Simulation summary

Crystal, Symmetry, Method, Remark, Formation energy [eV/atom], lab value
CF2OS, #14, rMS-RPBEl, doubtful: it includes the strain energy of another functional's geometry, -0.90, -
Ni3Sb, P63/mmc, RPA@PBEsol, doubtful: it includes the strain energy of another functional's geometry, -0.13, "Ni3Sb (δ, Pmmn): formation enthalpy = -75.3 kJ/mol"
Y2P, P4/nmm, r2SCAN, -, -1.08, -
Cr3Ga2, P4/mbm, MACE-MPA-0 (machine-learned potential), not the ground state, 0.23, -